With r²SCAN, we obtain for WPtAgAl (F-43m) (remark: without LO-TO splitting) an ω$_{max}$(Γ) of 258 cm⁻¹.

With SevenNet-0 (machine-learned potential), we obtain for TaTiNb4Si4 (P4/m) (+1% biaxial strain in the (001) plane, other dimensions held) (remark: without LO-TO splitting) an ω$_{max}$(Γ) of 375 cm⁻¹.

With rVV10, we obtain for SbNTe (No. 14) (under biaxial strain of +1% in the (001) plane) (remark: without LO-TO splitting) an ω$_{max}$(Γ) of 2290 cm⁻¹.

Calculations on ordered Mg$_{0.75}$Zn$_{0.25}$S$_{0.75}$Te$_{0.25}$ (No. 160) with GGA-PBEsol (remark: without LO-TO splitting) yield an ω$_{max}$(Γ) of 329 cm⁻¹.